[r2SCAN+U] Sr2CoPdO5 [Cmc2_1]: shortest Co–O distance = 1.88 Å, shortest Pd–O distance = 2.04 Å, shortest Sr–O distance = 2.44 Å
[r2SCAN meta-GGA] Sc2MgCBi [P4/mmm]: shortest Mg–C distance = 2.20 Å, shortest Sc–C distance = 2.30 Å, shortest Sc–Bi distance = 3.18 Å
[r2SCAN meta-GGA] SrRh2Si9 [C2/c]: Si–Si nearest-neighbor distance = 2.34 Å, shortest Rh–Si distance = 2.39 Å, shortest Sr–Si distance = 3.19 Å
[r2SCAN+U+rVV10] KHgCo2Cl8 [P-1]: shortest Co–Cl distance = 2.20 Å, shortest Hg–Cl distance = 2.61 Å, shortest K–Cl distance = 3.40 Å
[r2SCAN meta-GGA] Ta5GaP2 [I4/mcm]: shortest Ta–P distance = 2.54 Å, shortest Ta–Ga distance = 2.77 Å
[r2SCAN meta-GGA] MnPtAu2 [I4/mmm]: shortest Mn–Pt distance = 2.71 Å, shortest Pt–Au distance = 2.84 Å, Au–Au nearest-neighbor distance = 2.85 Å
[r2SCAN+rVV10] Na2Mg(H2P2O7)2·4H2O [P2_1/m]: shortest H–O distance = 0.97 Å, shortest P–O distance = 1.49 Å, shortest Mg–O distance = 2.05 Å, shortest Na–O distance = 2.28 Å
[r2SCAN meta-GGA] Sc2Ni6C [Fm-3m]: shortest Ni–C distance = 1.91 Å, shortest Sc–Ni distance = 2.65 Å
[r2SCAN meta-GGA] alpha-NdIr2Si2: shortest Ir–Si distance = 2.41 Å, shortest Nd–Si distance = 3.17 Å
[r2SCAN meta-GGA] Na3Sc3TeS8 [R-3m]: shortest Sc–S distance = 2.60 Å, shortest Te–S distance = 2.64 Å, shortest Na–S distance = 2.88 Å
[r2SCAN meta-GGA] ScHf2Zn3 [P4/mmm]: shortest Hf–Zn distance = 2.85 Å, shortest Sc–Zn distance = 2.86 Å
[r2SCAN meta-GGA] Ta2WGa2 [P4/mbm]: Ga–Ga nearest-neighbor distance = 2.42 Å, shortest Ta–Ga distance = 2.57 Å, shortest W–Ga distance = 2.65 Å